When K₂CdSnS₄ [I4̄2m] is calculated with r2SCAN, the lowest optical phonon frequency at Γ (imaginary shown as negative) is 67.08 cm-1, the mean electronic dielectric constant ε∞ is 4.492, the orientationally averaged refractive index in the long-wavelength limit is 2.119 and the birefringence (ne − no) is 0.275.
When Mg₂PbGeSb₄ [I4̄] is calculated with r2SCAN, the lowest optical phonon frequency at Γ (imaginary shown as negative) is 40.47 cm-1.